Co2FeAl (Fm-3m), Pt substituting for Co, 1 in 16 | PBEsol | energy of substitution -0.26 eV
B20 NiSi (P213), point defect Nb_Si, sublattice concentration 1/16 | HSE06 | energy of substitution 0.04 eV
α-AlF3 (R-3c), O substituting for F, 1 in 24 | r2SCAN | energy of substitution 3.76 eV
Mg3RhIn3 (P63/mmc), point defect Ga_In, sublattice concentration 1/12 | PBEsol | energy of substitution 0.06 eV
Rb4AuI2Cl (P2/m), point defect Se_Cl, sublattice concentration 1/4 | r2SCAN+D3(BJ)-ATM | energy of substitution 3.25 eV
YInV2O8 (I-4m2), point defect Nb_V (site 2 of 2), sublattice concentration 1/6 | r2SCAN (remark: doubtful) | energy of substitution -0.13 eV
Si2CN4 (Aea2), point defect Sn_C, sublattice concentration 1/4 | LDA (remark: doubtful: it includes the strain energy of another functional's geometry) | energy of substitution 3.43 eV
Nb5Se4 (I4/m), point defect Ag_Nb (7-fold site), sublattice concentration 1/15 | SG4 | energy of substitution 1.71 eV
AuIn2 (Fm-3m), Bi substituting for In, 1 in 16 | SevenNet-0 (machine-learned potential) | energy of substitution 0.36 eV
TiAu4 (C2/m), point defect Ga_Au, sublattice concentration 1/24 | r2SCAN+rVV10 | energy of substitution 0.67 eV
Ca2CoC2N2 (Ibam), point defect Al_Co, sublattice concentration 1/4 | PBEsol | energy of substitution 2.14 eV
Sr2Pt3ZnGe4 (C222), point defect In_Ge (site 3 of 3), sublattice concentration 1/12 | PET-MAD-S 1.6 (machine-learned potential) | energy of substitution -0.12 eV
cubic SrTiO3 (Pm-3m), point defect Mn_Ti, sublattice concentration 1/8 | HSE06 (remark: doubtful: it includes the strain energy of another functional's geometry) | energy of substitution 5.05 eV
Ti3Se4 (P63/m), Hf substituting for Ti, 1 in 12 | PET-MAD-S 1.6 (machine-learned potential) | energy of substitution -0.11 eV
VRh2Ga (I4/mmm), Ag substituting for Rh, 1 in 16 | r2SCAN+rVV10 (remark: doubtful: it includes the strain energy of another functional's geometry) | energy of substitution 1.90 eV
Sc3AlO6 (C2/m), Y substituting for Sc (5-fold site), 1 in 12 | PET-OMat-S (machine-learned potential) | energy of substitution -0.48 eV